DFT results

formula	symmetry	method	compression modulus [GPa]
rhombohedral Zn6GaAl12	R-3, no. 148	r²SCAN	88
Ta4VS8	P63/mmc	r²SCAN	90